First-principles data

At the r²SCAN+D3(BJ)+SOC level, the (010) In3Sn surface [Cm, #8] (11.0 Å thick) shows a vacuum work function of 4.0 eV. At the DFT-PBEsol level, the (100) surface of Pd3Cu [I4/mmm] (7.6 Å film) shows a vacuum work function of 5.1 eV. At the DFT-PBE level, the (0001) surface of Sr3CrN3 [P63/m] (13.1 Å film) (remark: doubtful) shows a vacuum work function of 2.5 eV. At the DFT-PBE level, the (010) Pt3Se4Te2 surface [C2/m, #12] (5.8 Å thick) shows a vacuum work function of 5.3 eV. According to DFT-PBEsol, the (001) Ti3CN2 surface [Immm, #71] (13.5 Å thick) has a vacuum work function of 3.0 eV. At the DFT-r2SCAN level, the (010) ZrTiW2N2 surface [Amm2, #38] (10.6 Å thick) (remark: doubtful: the cells may differ in a second way, such as a distortion that only some of them made, so their differences needn't come from the stated change) shows a vacuum work function of 4.3 eV. At the optB88-vdW level, the (110) IrRhAl2 surface [P4/mmm, #123] (8.4 Å thick) shows a vacuum work function of 5.3 eV. According to HSE03, a boron substitutional in a sheet of carbon (C) (with 3.12% boron) has a vacuum work function of 5.1 eV.